| compound | space group | case | functional | result |
|---|---|---|---|---|
| TiCa2O4 | Fddd | (001) facet, terminated by 2 O, with Ca2Ti beneath, from the bulk band edges | HSE06 hybrid DFT | E_vac − E_CBM 2.32 eV |
| Cu2Te2Se5 | C2/m | - | r2SCAN+rVV10 | first-neighbor distance r(Cu–Se) 2.31 angstrom; first-neighbor distance r(Te–Se) 2.55 angstrom |